First-principles data

crystal; symmetry; method; result; observed
ordered Si₀.₁₂₅Ge₀.₈₇₅; P4̄3m; DFT (PBEsol); "mass density 4.932 g/cm^3; average nearest-neighbour interatomic distance 2.434 Å; unit cell dimension a 5.653 Å; mean separation ⟨d⟩ between silicon and its 4 closest neighbors 2.420 Å; mean separation ⟨d⟩ between germanium and its 4 closest neighbors 2.452 Å"; -
Si₃GeC₂O₄; C2; PBE+D3(BJ); "mass density 3.668 g/cm^3; average nearest-neighbour interatomic distance 1.729 Å; unit cell dimension a 4.232 Å; length of lattice vector b 12.38 Å; lattice parameter c 4.232 Å; lattice angle β of the conventional cell 90.21 degrees"; -
TaSbNbVO₁₀; Pm; DFT (PBEsol); "mass density 4.669 g/cm^3; average nearest-neighbour interatomic distance 1.834 Å; unit cell dimension a 5.058 Å; length of lattice vector b 3.463 Å; lattice parameter c 12.32 Å; lattice angle β of the conventional cell 90.92 degrees"; -
Mo3VS8; Pmm2; r2SCAN+D3(BJ); "mass density 4.678 g/cm^3; average nearest-neighbour interatomic distance 2.376 Å; unit cell dimension a 3.169 Å; length of lattice vector b 12.12 Å; lattice parameter c 5.499 Å; mean separation ⟨d⟩ between molybdenum and its 6 closest neighbors 2.396 Å"; -
GaAlSc₂O₆; R3; DFT (PBEsol); "mass density 4.532 g/cm^3; average nearest-neighbour interatomic distance 1.957 Å; mean separation ⟨d⟩ between gallium and its 6 closest neighbors 2.038 Å; mean separation ⟨d⟩ between aluminum and its 6 closest neighbors 1.943 Å"; -
zinc-blende cadmium monosulfide; F4̄3m; DFT (PBEsol); "mass density 4.836 g/cm^3; average nearest-neighbour interatomic distance 2.526 Å; mean separation ⟨d⟩ between cadmium and its 4 closest neighbors 2.526 Å"; density 4.82 g/cm³ (cubic)
Nb₄C₃N₂; C2/m; DFT (PBEsol); "mass density 6.931 g/cm^3; average nearest-neighbour interatomic distance 2.128 Å; unit cell dimension a 9.818 Å; length of lattice vector b 4.315 Å; lattice parameter c 6.942 Å; lattice angle β of the conventional cell 134.8 degrees"; -
ZnHgIn4S8; F-43m; DFT (PBE); "mass density 5.028 g/cm^3; average nearest-neighbour interatomic distance 2.538 Å; unit cell dimension a 10.90 Å; mean separation ⟨d⟩ between zinc and its 4 closest neighbors 2.452 Å; mean separation ⟨d⟩ between mercury and its 4 closest neighbors 2.553 Å"; -
SnTiSrBaO₆; Pmmm; DFT-LDA; "mass density 6.443 g/cm^3; average nearest-neighbour interatomic distance 2.126 Å; unit cell dimension a 3.981 Å; length of lattice vector b 5.607 Å; lattice parameter c 5.629 Å; mean separation ⟨d⟩ between titanium and its 6 closest neighbors 1.956 Å"; -
PbSn₃Pd₈Ge₄; Cm; DFT-LDA; "mass density 10.29 g/cm^3; average nearest-neighbour interatomic distance 2.550 Å; unit cell dimension a 12.40 Å; length of lattice vector b 7.095 Å; lattice parameter c 8.807 Å; lattice angle β of the conventional cell 134.7 degrees"; -
Ag₁₀P₂S₈ICl₃; Cm; DFT (PBEsol); "mass density 5.354 g/cm^3; average nearest-neighbour interatomic distance 2.336 Å; unit cell dimension a 12.70 Å; length of lattice vector b 14.67 Å; lattice parameter c 6.215 Å; lattice angle β of the conventional cell 119.2 degrees"; -
Ca₂SrAsBr₃; P4/mmm; r2SCAN meta-GGA; "mass density 3.616 g/cm^3; average nearest-neighbour interatomic distance 3.008 Å; unit cell dimension a 6.016 Å; lattice parameter c 6.121 Å; mean separation ⟨d⟩ between calcium and its 6 closest neighbors 3.026 Å; mean separation ⟨d⟩ between strontium and its 6 closest neighbors 3.026 Å"; -